We ran r²SCAN on hexagonal Co$_5$Mo (#189) and found that its spectral reflectance R(λ) at 450 nm is 63 %, its spectral reflectance R(λ) at 550 nm is 62 %, its spectral reflectance R(λ) at 633 nm is 61 % and its spectral reflectance R(λ) at 650 nm is 61 %.
When hexagonal IrFe$_3$Ta$_2$ (#194) is calculated with r²SCAN, the spectral reflectance R(λ) at 450 nm is 53 %, the spectral reflectance R(λ) at 550 nm is 60 %, the spectral reflectance R(λ) at 633 nm is 60 % and the spectral reflectance R(λ) at 650 nm is 60 %.